Simulation summary

With DFT-r2SCAN, we obtain for KTe (Pbam) (using the RbTe cell parameters) a lowest zone-centre optic mode frequency (negative when imaginary) of 27.67 cm⁻¹.

With r²SCAN+rVV10, we obtain for Lu3AuO6 (P-1) an electron band mass of 1.72 m_e.

With DFT-HSE06, we obtain for LuScAu2O6 (P2/m) a theoretical bandgap of 1.75 eV.

Calculations on ordered RbNa0.5Li0.5Se (P-4m2) with PET-MAD-S 1.6 (machine-learned potential) yield a volume per atom of 28.9 A^3/atom.